First-principles data

1. BiIn3Se6 (P21/m), (010) surface, 8.3 Å film: LDA calculated VBM–CBM gap 1.39 eV
2. delta-Pd2Al3(11-20) slab (P-3m1, trigonal), d_slab = 8.4 Å: optPBE-vdW calculated VBM–CBM gap 0.00 eV